Computed values

- hydroxylated h-La2O3(0001) with 10.0 OH nm⁻², Cl atom (bonded to 3 La of the surface) of reacted Cl2 (split into 2 × Cl (on La)), coverage 0.83 per nm²: r2SCAN ΔSCF on r2SCAN+rVV10 geometries (remark: its lab check passed, but had no case like this; one of several forms of this termination; the surface is metastable, as it has a lower form; other products may be lower; a little less sure, as it converged slowly) binding energy Eb of the chlorine 2p3/2 level with respect to the vacuum level of the surface without adsorbates (calibrated to one measured line) 202.07 eV
- bare Pnma-NiSi(010) (shortest cell edge along b), Cl atom (bonded to Si) of intact adsorbed SiCl2, coverage 0.89 per nm²: r2SCAN ΔSCF on r2SCAN+rVV10 geometries (remark: its lab check passed, but had no case like this; the thin slab distorts; the surface is metastable, as it has a lower form; at best metastable, as a reacted form is lower) Cl 2p3/2 binding energy (referenced to the Fermi level, calibrated to one measured line) 199.17 eV